First-principles data

Within r²SCAN, a (110) slab of D03 Ta3W is found to have a WF of 4.83 eV. A (112) slab of orthorhombic Fe1 Ir2 Mn3 (No. 74) was studied in r²SCAN, where its WF equals 4.30 eV. Within r²SCAN, a (20-25) slab of rhombohedral O1 Ta3 (No. 167) is found to have a WF of 3.85 eV. Within r²SCAN, a (105) slab of tetragonal H10 Y7 Zn2 (No. 139) is found to have a WF of 3.20 eV. Within r²SCAN, a (100) slab of orthorhombic Mo2 Nd1 O7 (No. 63) is found to have a WF of 6.40 eV. Within r²SCAN, a (110) slab of cubic Fe1 Ru1 (No. 221) is found to have a WF of 4.82 eV. The (010) surface of Cs3PdPb4 (Pmmn) was studied in r²SCAN, where its WF equals 1.14 eV. Within r²SCAN, a (331) slab of Heusler Co2FeIn (No. 225) is found to have a WF of 4.19 eV. Within r²SCAN, a (310) slab of monoclinic O5 Ru2 (No. 15) is found to have a WF of 6.65 eV. Within r²SCAN, a (101) slab of tetragonal Mn1 Ta1 (No. 129) is found to have a WF of 4.24 eV. A (114) slab of tetragonal Au1 Mg1 (No. 141) was studied in r²SCAN, where its WF equals 4.00 eV. A (001) slab of tetragonal Ni1 Pd2 Zn1 (No. 123) was studied in r²SCAN, where its WF equals 4.21 eV. Within PBEsol, the (10-10) surface of Ti2BS (P63/mmc) is found to have a WF of 4.35 eV. A (101) slab of orthorhombic Bi3 Fe1 (No. 62) was studied in r²SCAN+rVV10, where its WF equals 3.97 eV. A (221) slab of orthorhombic B4 Ce1 Co1 (No. 65) was studied in r²SCAN, where its WF equals 3.40 eV. The (02-27) surface of Y3Zr2N4 (P-3m1) was studied in r²SCAN+rVV10, where its WF equals 2.43 eV. Within r²SCAN, a (001) slab of orthorhombic Ba1 Ge1 Ni2 (No. 59) (spin-paired calculation) is found to have a WF of 1.59 eV. Within r²SCAN, a (10-11) slab of rhombohedral Fe3 Y1 (No. 166) is found to have a WF of 3.05 eV. A (110) slab of monoclinic N2 W1 Zr1 (No. 12) was studied in r²SCAN, where its WF equals 2.91 eV. Within r²SCAN, a (20-21) slab of hexagonal C1 Cr2 N1 (No. 194) is found to have a WF of 4.74 eV. A (112) slab of orthorhombic Hf1 Ni1 Si1 (No. 62) (spin-paired calculation) was studied in r²SCAN, where its WF equals 4.29 eV. A (10-11) slab of NiAs-type RhBi was studied in r²SCAN, where its WF equals 4.18 eV. A (21-30) slab of hexagonal Al5 Mo1 (No. 182) was studied in r²SCAN, where its WF equals 4.19 eV. A (0001) slab of xifengite (Fe5Si3) was studied in r²SCAN, where its WF equals 3.98 eV. Within PBEsol, a (10-11) slab of rhombohedral C1 Sb2 Te2 V6 (No. 166) is found to have a WF of 3.89 eV. Within r²SCAN, a (11-24) slab of hexagonal Li2 Mo3 N6 V1 (No. 193) is found to have a WF of 3.88 eV. Within LDA, a (0001) slab of rhombohedral Pt1 Se1 (No. 166) is found to have a WF of 5.15 eV. Within r²SCAN, a (111) slab of cubic In1 Rh2 V1 (No. 225) is found to have a WF of 3.72 eV. A (211) slab of tetragonal Co1 N2 Y2 (No. 139) was studied in PBEsol, where its WF equals 2.52 eV. Within r²SCAN, a (201) slab of cubic In1 Sb1 V6 (No. 200) is found to have a WF of 4.10 eV. A (012) slab of monoclinic MnSi (manganese monosilicide) (No. 14) was studied in r²SCAN, where its WF equals 4.45 eV. Within r²SCAN, the (001) surface of NaTaNb2N4 (Pmma) is found to have a WF of 2.34 eV.